We ran r2SCAN on the Ti_Ir + H_i defect complex in Ir (space group Fm-3m) (108-site supercell, 1.85 Å apart, sharing 3 host neighbours, H beside 3 Ir) and found that its minimum H-Ir distance is 1.74 angstrom.